Calculated properties

Task: estimate the GGA-PBEsol result for Al3AsSb2 [Imm2].
Answer: computed smallest direct gap 1.064 eV